- Si-I, (Sb<sub>Si</sub> + Au<sub>Si</sub>) complex, charge -1, spin 1/2, about Cs symmetry, nucleus: Si with 3 Si at 2.32 to 2.37 Å and 1 Au at 2.37 Å, 2.37 Å from the atom with the most spin, mean of 2 alike: r²SCAN on HSE06 geometries (remark: the isotropic part lacks core polarization) isotropic ²⁹Si hyperfine coupling a -103 MHz, axial ²⁹Si hyperfine coupling b (A∥ = a + 2b) -21.0 MHz
- 4H-SiC in P63mc, Sc on Si's site next to a vacancy of C, 4H polytype, charge 0, spin 1/2, on the hexagonal site of C and the quasi-cubic site of Si, about Cs symmetry, nucleus: Si with 4 C at 1.88 to 1.91 Å, 3.0 Å from the atom with the most spin: DFT-HSE06 (remark: the isotropic part lacks core polarization) isotropic ²⁹Si hyperfine coupling a -30.6 MHz, axial ²⁹Si hyperfine coupling b (A∥ = a + 2b) -3.46 MHz